| Crystal | Space group | System | Functional | Result |
|---|---|---|---|---|
| cubic TiC | Fm3̄m | vacancy-assisted Fe migration, on C's site, paired with a vacancy of C | RPBE on r²SCAN geometries | m_Fe at the TS 0 μ_B |
| NiSi | Pnma | added Fe atom, having taken the site of one Ni, which it pushed off | PBEsol on r²SCAN geometries | Fe magnetic moment 0 μ_B |
| hexagonal V₂AlC | P6₃/mmc | Fe-on-vanadium substitution | RPBE on r²SCAN geometries | Fe magnetic moment 1.75 μ_B |